r2SCAN+SOC gives positive charge carriers (holes) in bismuth tantalate in Pnc2 a Seebeck coefficient at 300 K (doping 1e+18 per cm³) of 652 μV/K, a Seebeck coefficient at 300 K (doping 1e+19 per cm³) of 455 μV/K, a Seebeck coefficient at 300 K (doping 1e+20 per cm³) of 267 μV/K and a Seebeck coefficient at 300 K (doping 1e+21 per cm³) of 123 μV/K.